{"formula": "monoclinic-phase HfO2 (-111), bare, then loaded with HBr at 0.8 per square nanometre", "case": "recoil ejection of Br from the surface, T = 0 K, cell area A = 1.31 nm², outward recoil ⊥ surface, outermost Br bound to 3 substrate Hf atoms", "xc": "r2SCAN molecular dynamics", "remark": "not checked against measurements; it probably comes clear as an ion, and the cost of making it neutral is counted; from the kinematics of one elastic head-on hit from behind, so not a sputtering threshold", "minimum He ion energy needed to transfer the threshold recoil energy [eV]": 30.2, "minimum Ne ion energy needed to transfer the threshold recoil energy [eV]": 8.53, "minimum Ar ion energy needed to transfer the threshold recoil energy [eV]": 6.18, "minimum Kr ion energy needed to transfer the threshold recoil energy [eV]": 5.49, "minimum Xe ion energy needed to transfer the threshold recoil energy [eV]": 5.84, "threshold electron energy for knock-on ejection [keV]": 171}
{"formula": "rearranged form of fluorinated β-Ga2O3(010), with terminal F and bridging F", "case": "recoil ejection of O from the surface, kick along the outward normal to the O atom, which has 3 O-Ga bonds to the surface and lies 1.75 Å below the highest atom, 1.37 nm² cell at 0 K", "xc": "r2SCAN molecular dynamics", "remark": "not checked against measurements; from the kinematics of one elastic head-on hit from behind, so not a sputtering threshold", "minimum He ion energy needed to transfer the threshold recoil energy [eV]": 14.7, "minimum Ne ion energy needed to transfer the threshold recoil energy [eV]": 9.54, "minimum Ar ion energy needed to transfer the threshold recoil energy [eV]": 11.5, "minimum Kr ion energy needed to transfer the threshold recoil energy [eV]": 17.5, "minimum Xe ion energy needed to transfer the threshold recoil energy [eV]": 24.3, "threshold electron energy for knock-on ejection [keV]": 64.6}
{"formula": "H-passivated Si(111) (one H per top-layer Si) after substitution of I for H at 0.9 nm⁻²", "case": "recoil ejection of I from the surface, 1.15 nm² slab at 0 K, outermost I launched along the outward normal, 1 bond to substrate Si", "xc": "r2SCAN molecular dynamics", "remark": "this method missed its lab check on differences between elements' cohesive energies; from the kinematics of one elastic head-on hit from behind, so not a sputtering threshold", "minimum He ion energy needed to transfer the threshold recoil energy [eV]": 34.5, "minimum Ne ion energy needed to transfer the threshold recoil energy [eV]": 8.64, "minimum Ar ion energy needed to transfer the threshold recoil energy [eV]": 5.62, "minimum Kr ion energy needed to transfer the threshold recoil energy [eV]": 4.27, "minimum Xe ion energy needed to transfer the threshold recoil energy [eV]": 4.09, "threshold electron energy for knock-on ejection [keV]": 198}
{"formula": "clean Ru(0001) surface after addition of 1.3 O/nm²", "case": "recoil ejection of O from the surface, T = 0 K, cell area A = 0.76 nm², outward recoil ⊥ surface, outermost O bound to 3 substrate Ru atoms", "xc": "r2SCAN molecular dynamics", "remark": "this method missed its lab check on differences between elements' cohesive energies; from the kinematics of one elastic head-on hit from behind, so not a sputtering threshold", "minimum He ion energy needed to transfer the threshold recoil energy [eV]": 9.94, "minimum Ne ion energy needed to transfer the threshold recoil energy [eV]": 6.45, "minimum Ar ion energy needed to transfer the threshold recoil energy [eV]": 7.79, "minimum Kr ion energy needed to transfer the threshold recoil energy [eV]": 11.8, "minimum Xe ion energy needed to transfer the threshold recoil energy [eV]": 16.4, "threshold electron energy for knock-on ejection [keV]": 44.5}
{"formula": "initially bare Mo(100), then modified (added F: 20.2 per nm²)", "case": "recoil ejection of F from the surface, kick along the outward normal to the F atom, which has 1 F-Mo bond to the surface and is outermost, 0.79 nm² cell at 0 K", "xc": "r2SCAN molecular dynamics", "remark": "this method missed its lab check on differences between elements' cohesive energies; not converged with the k-mesh; from the kinematics of one elastic head-on hit from behind, so not a sputtering threshold", "minimum He ion energy needed to transfer the threshold recoil energy [eV]": 10.1, "minimum Ne ion energy needed to transfer the threshold recoil energy [eV]": 5.81, "minimum Ar ion energy needed to transfer the threshold recoil energy [eV]": 6.65, "minimum Kr ion energy needed to transfer the threshold recoil energy [eV]": 9.64, "minimum Xe ion energy needed to transfer the threshold recoil energy [eV]": 13.1, "threshold electron energy for knock-on ejection [keV]": 48.0}
{"formula": "initially bare Al(111), then modified (added O: 10.9 per nm²)", "case": "recoil ejection of O from the surface, kick along the outward normal to the O atom, which has 3 O-Al bonds to the surface and lies 0.02 Å below the highest atom, 0.83 nm² cell at 0 K", "xc": "r2SCAN molecular dynamics", "remark": "this method missed its lab check on differences between elements' cohesive energies; from the kinematics of one elastic head-on hit from behind, so not a sputtering threshold", "minimum He ion energy needed to transfer the threshold recoil energy [eV]": 16.6, "minimum Ne ion energy needed to transfer the threshold recoil energy [eV]": 10.7, "minimum Ar ion energy needed to transfer the threshold recoil energy [eV]": 13.0, "minimum Kr ion energy needed to transfer the threshold recoil energy [eV]": 19.7, "minimum Xe ion energy needed to transfer the threshold recoil energy [eV]": 27.4, "threshold electron energy for knock-on ejection [keV]": 72.2}
{"formula": "monolayer of MoS2", "case": "recoil ejection of Mo from the surface, kick along the outward normal to the Mo atom, which has 6 Mo-S bonds to the surface and lies 1.56 Å below the highest atom, 1.40 nm² cell at 0 K", "xc": "r2SCAN molecular dynamics", "remark": "it probably has to squeeze past another atom; from the kinematics of one elastic head-on hit from behind, so not a sputtering threshold", "minimum He ion energy needed to transfer the threshold recoil energy [eV]": 133, "minimum Ne ion energy needed to transfer the threshold recoil energy [eV]": 35.6, "minimum Ar ion energy needed to transfer the threshold recoil energy [eV]": 24.6, "minimum Kr ion energy needed to transfer the threshold recoil energy [eV]": 20.5, "minimum Xe ion energy needed to transfer the threshold recoil energy [eV]": 20.9, "threshold electron energy for knock-on ejection [keV]": 572}
{"formula": "clean Cu(111) surface after addition of 1.5 N/nm²", "case": "recoil ejection of N from the surface, T = 0 K, cell area A = 0.66 nm², outward recoil ⊥ surface, outermost N bound to 3 substrate Cu atoms", "xc": "r2SCAN molecular dynamics", "remark": "this method missed its lab check on differences between elements' cohesive energies; from the kinematics of one elastic head-on hit from behind, so not a sputtering threshold", "minimum He ion energy needed to transfer the threshold recoil energy [eV]": 5.33, "minimum Ne ion energy needed to transfer the threshold recoil energy [eV]": 3.81, "minimum Ar ion energy needed to transfer the threshold recoil energy [eV]": 4.80, "minimum Kr ion energy needed to transfer the threshold recoil energy [eV]": 7.51, "minimum Xe ion energy needed to transfer the threshold recoil energy [eV]": 10.6, "threshold electron energy for knock-on ejection [keV]": 23.0}